DFT results

formula; symmetry; system; theory; adsorbate height h_Cl measured from the film's topmost atom [Å]; closest contact distance from adsorbed chlorine to any aluminum atom [Å]
Al₃Sc (scandium trialuminide); Pm3̄m; free-standing (110) slab, 0.72 nm thick,, ordered array of 4.2 chlorine adatoms per nm² on the upper face of 5 atomic layers ending in aluminum on both sides; r2SCAN meta-GGA; 1.88; 2.36